DD-PBE0 on HSE06 geometries gives Y on Al's site next to a vacancy of Al in wurtzite AlN [P63mc] (charge 0, spin 3/2, about Cs symmetry, nucleus: N with 3 Al at 1.87 to 1.89 Å, with the most spin, mean of 2 alike) an isotropic part of the nitrogen-14 hyperfine tensor of 9.46 MHz, a ¹⁴N anisotropic hyperfine constant b (A∥ = a + 2b) of 12.3 MHz, a CQ(¹⁴N) of 5.43 MHz and an atomic spin population (Voronoi partitioning) of 0.821 electrons.

DD-PBE0 on HSE06 geometries predicts that the oxygen–carbon complex (ON–CB) in zinc-blende boron nitride (charge +1, spin 1/2, about C3v symmetry, nucleus: N with 4 B at 1.54 to 1.56 Å, 3.72 Å from the atom with the most spin, mean of 3 alike) has an isotropic part of the nitrogen-14 hyperfine tensor of 4.17 MHz, a ¹⁴N anisotropic hyperfine constant b (A∥ = a + 2b) of 0.47 MHz, a CQ(¹⁴N) of 0.10 MHz and an atomic spin population (Voronoi partitioning) of 0.007 electrons.

HSE06 predicts that the oxygen–manganese complex (ON–MnGa) in wurtzite gallium nitride (charge +1, spin 2, about Cs symmetry, nucleus: N with 1 Mn at 1.93 Å and 3 Ga at 1.97 to 1.98 Å, 1.93 Å from the atom with the most spin) has an isotropic part of the nitrogen-14 hyperfine tensor of -3.33 MHz, a ¹⁴N anisotropic hyperfine constant b (A∥ = a + 2b) of -1.70 MHz, a CQ(¹⁴N) of 1.05 MHz, an EFG asymmetry parameter η of 0.02, an atomic spin population (Voronoi partitioning) of -0.081 electrons and a Ns↑ − Ns↓ in the atom's PAW sphere of -0.007 electrons.